Q: What does r²SCAN give for L12 TaRh3 (remark: not checked against measurements)?
A: The Drude plasma frequency squared, (ħω_p,D)² is 31.8 eV².

Task: estimate the r²SCAN+rVV10 result for SiMe3Cl adsorbed on Si(100)-(2×1), with one F on each dimer atom (adsorbed as the whole molecule, 0.85 per square nanometre) (remark: not checked against measurements).
Answer: energy of adsorption, negative when adsorption is favorable -0.51 eV

Task: estimate the HSE06 (relaxed in HSE06) result for substitutional N at the O site in a-InGaZnO with In:Ga:Zn = 2:3:1 (O site, original bond lengths 1.87 Å (Ga), 2.12 Å (In), 2.14 Å (In), Fermi energy at the CBM, relative to ½N2 and ½O2) (remark: a learned potential made the glass; not checked against measurements, and a related check on crystals missed; one site in one model).
Answer: ΔEf (charge +1) 5.25 eV, ΔEf (charge 0) 4.62 eV and ΔEf (charge -1) 3.78 eV

Q: What does CCSD(T)//ωB97X-D3(BJ) give for H⁻ formation from gaseous GeH2(CF3) by electron-induced ion-pair dissociation, leaving GeH(CF3)⁺ (remark: not checked against measurements)?
A: The 0 K thermochemical limit for the reaction is 11.16 eV.

Q: What does RPBE + harmonic transition-state theory on rescaled r²SCAN geometries and vibrations give for F_i diffusion in ruthenium monosilicide (space group No. 221) (F2 pressure of 1 bar, dilute limit assumed, compound phases excluded) (remark: not checked against measurements)?
A: The base-10 logarithm of the permeability in atoms per meter per second at 100 °C is -26.3, the base-10 logarithm of the permeability in atoms per meter per second at 400 °C is -6.5 and the base-10 logarithm of the permeability in atoms per meter per second at 800 °C is 2.8.

Task: estimate the r²SCAN+rVV10 result for interstitial C at the coincidence interface of C54 TiSi2(001) with two sheets of graphene (one solute atom per 0.59 nm², matched at 1:4 surface cells, rotated by 0.1°, graphene strained by -2.8% and -3.4%, with a the shortest axis and c the longest) (remark: the same calculation in r2SCAN missed its lab check; an idealized interface, with no sites tried inside the graphene; may not be fully relaxed).
Answer: Rice-Wang strengthening potency per solute atom for solute remaining on graphene after fracture (negative for an embrittler) 6.06 eV and change in the work of separation per area (solute on the graphene fracture surface) 1.65 J/m²

Q: What does RPBE//rev-vdW-DF2 give for CuCl* on Al-terminated θ-CuAl2(001) precovered by CH3* at 6.8 nm⁻² (1.46 nm² surface supercell) (remark: the same calculation in rev-vdW-DF2 missed its lab check on clean surfaces; the surface itself rearranges; the layer rearranges into a higher form than its reference, and a lower one may exist; an adsorbed state may be short-lived)?
A: The Ead (negative = bound) is -1.99 eV and the ΔΔE_ads vs. clean surface (positive = weaker binding) is 0.74 eV.

Task: estimate the r²SCAN+rVV10 with HSE06 band edges result for H on S's site in wurtzite CdS (space group P63mc) (remark: this method missed its lab check).
Answer: transition level ε(+/-) measured from the VBM 2.01 eV and transition level ε(+/-) measured down from the CBM 0.22 eV

Q: What does rev-vdW-DF2//r²SCAN+rVV10 give for the reaction MoO2Cl2 → MoO2Cl* + Cl* at a full inhibitor layer of isopropanol (bound by iPrOH → C3H7O* + ½ H2; 3.9 per nm²) on Mo(110) (clean surface) (1.54 nm² surface unit cell) (remark: not checked against measurements; the inhibitors move aside, over an unknown barrier)?
A: The energy of the adsorbed products relative to the separated reactants is -3.84 eV.

Task: estimate the DD-PBE0 on HSE06 geometries result for interstitial H in monoclinic HfO2 (space group P21/c) (charge 0, spin 1/2, about C1 symmetry, nucleus: Hf with 7 O at 2.05 to 2.26 Å and 1 H at 2.13 Å, 2.13 Å from the atom with the most spin) (remark: this charge is never the stable one; the isotropic part lacks core polarization).
Answer: isotropic hyperfine coupling constant of ¹⁷⁷Hf 19.6 MHz and dipolar ¹⁷⁷Hf hyperfine coupling constant T (A∥ = a_iso + 2T) 7.76 MHz

Q: What does ωB97M-V//ωB97X-D3(BJ) give for gaseous SrI (name: strontium monoiodide) (remark: not checked against measurements; probably a little low, as the bonds to iodine come out too short)?
A: The E(neutral) − E(anion) at the anion's equilibrium geometry is 1.26 eV.

Task: estimate the PBEsol (partly with r²SCAN force constants) + T-matrix and Boltzmann transport result for boron incorporated on the gallium sublattice (B_Ga) in indium gallium zinc oxide (space group No. 160) (ordered supercell, charge state 0, 1E+20 defects/cc, isotropic average) (remark: the same calculation in r2SCAN missed its lab check; the real, disordered material conducts heat much less well).
Answer: 300 K lattice thermal conductivity with phonon MFPs boundary-limited to 20 nm 4.56 W m⁻¹ K⁻¹, 300 K lattice thermal conductivity with phonon MFPs boundary-limited to 100 nm 7.76 W m⁻¹ K⁻¹ and 300 K lattice thermal conductivity with phonon MFPs boundary-limited to 1000 nm 13.3 W m⁻¹ K⁻¹

Q: What does PBE0-D3(BJ)//ωB97X-D3(BJ) give for the gas-phase dissociative ionization e⁻ + SiHFBrI → SiHFBr⁺ + I + 2 e⁻ (remark: not checked against measurements)?
A: The 0 K thermochemical limit for the reaction is 11.20 eV.

Task: estimate the PBEsol (partly with r²SCAN force constants) + T-matrix and Boltzmann transport result for Cu on Si's site in 4H-SiC (space group P63mc) (4H polytype, hexagonal (h) Si site, neutral, 3 unpaired electrons, 1e20 defects/cm³, averaged over directions) (remark: the same calculation in r2SCAN missed its lab check; leaves out scattering by the defect's spin or reorientation; from a small supercell, whose images affect the defect strongly).
Answer: κL reduction at 300 K 56 % and Δ(1/κ) at 300 K 3.0 m K/kW

Task: estimate the a collision-limit estimate on ωB97M-V//PBE0-D3(BJ) result for the gas-phase reaction SiF3(NHEt) → SiF3 + NHEt (remark: not checked against measurements).
Answer: upper limit of log10 k∞ (k∞ in s⁻¹) at 200 °C -33.3, upper limit of log10 k∞ (k∞ in s⁻¹) at 300 °C -24.2 and upper limit of log10 k∞ (k∞ in s⁻¹) at 400 °C -17.7

Task: estimate the ωB97M-V//ωB97X-D3(BJ) result for the gas-phase addition reaction of MoO2Br2 with SiH4 giving MoH(O)(SiH3O)Br2 (remark: not checked against measurements).
Answer: ΔH_rxn at 298 K -50.5 kJ/mol, Gibbs free energy of reaction at 100 °C and 1 bar -1.2 kJ/mol, Gibbs free energy of reaction at 200 °C and 1 bar 12.7 kJ/mol, Gibbs free energy of reaction at 300 °C and 1 bar 26.5 kJ/mol and Gibbs free energy of reaction at 400 °C and 1 bar 40.3 kJ/mol